compound & symmetry & theory & calculated Kane energy at the minimum direct band gap [eV] \\
\hline
triclinic Ca$_{3}$Al$_{2}$TiSi$_{3}$O$_{13}$F$_{2}$ & P$\bar{1}$ & r²SCAN & 0.11 \\